Calculated properties

AgMgO$_{2}$ (space group Cmmm, #65) by WC -> D(E) averaged from about 0.4 eV below to about 0.4 eV above E$_{F}$ 0.266 states/eV per atom
Al$_{3}$Cu$_{2}$PdScZr$_{2}$ (space group Amm2, #38) by r²SCAN -> D(E) averaged from about 0.4 eV below to about 0.4 eV above E$_{F}$ 0.600 states/eV per atom
L12 TaCo3 (space group Pm-3m) by v2-sregTM -> D(E) averaged from about 0.4 eV below to about 0.4 eV above E$_{F}$ 0.845 states/eV per atom
C$_{3}$Mo$_{2}$Sc$_{2}$ (space group P$\bar{1}$, #2) by r2SCAN+D3(BJ) -> D(E) averaged from about 0.4 eV below to about 0.4 eV above E$_{F}$ 0.365 states/eV per atom
PtCu5 (space group Cm), neutral Cu vacancy (site 3 of 5), 36-atom cell by r2SCAN+SOC -> D(E) averaged from about 0.4 eV below to about 0.4 eV above E$_{F}$ 0.382 states/eV per atom
Pd$_{6}$Sb$_{4}$Sr (space group P$\bar{6}$m2, #187), neutral $\mathrm{V_{Pd}}$ defect (11-fold site), simulation box of 33 atoms by vdW-DF-cx -> D(E) averaged from about 0.4 eV below to about 0.4 eV above E$_{F}$ 0.477 states/eV per atom
BiMg$_{3}$Rh$_{3}$ (space group R$\bar{3}$m, #166), $\mathrm{Ge_{Bi}}$ defect, 1/4 substitution by TM -> D(E) averaged from about 0.4 eV below to about 0.4 eV above E$_{F}$ 0.378 states/eV per atom
Pt$_{2}$S$_{3}$Se$_{5}$Ti$_{2}$ (space group Pm, #6) by rVV10 -> D(E) averaged from about 0.4 eV below to about 0.4 eV above E$_{F}$ 0.313 states/eV per atom
CaO$_{8}$Ti$_{4}$ (space group R$\bar{3}$m, #166), neutral $\mathrm{V_{O}}$ defect (site 2 of 2), simulation box of 26 atoms by r²SCAN -> D(E) averaged from about 0.4 eV below to about 0.4 eV above E$_{F}$ 0.458 states/eV per atom
AlCaCu (space group I4/mmm, #139) by PBEsol -> D(E) averaged from about 0.4 eV below to about 0.4 eV above E$_{F}$ 0.394 states/eV per atom
Mg2Pt4AlSi3 (space group P-4m2), neutral Pt-on-Si antisite (8-fold site), 40-atom cell by optB86b-vdW -> D(E) averaged from about 0.4 eV below to about 0.4 eV above E$_{F}$ 0.354 states/eV per atom
Ge$_{7}$Ni$_{3}$Pt$_{5}$Si (space group Pm, #6), $\mathrm{As_{Ge}}$ defect (site 7 of 7), 1/21 substitution by optB88-vdW -> D(E) averaged from about 0.4 eV below to about 0.4 eV above E$_{F}$ 0.332 states/eV per atom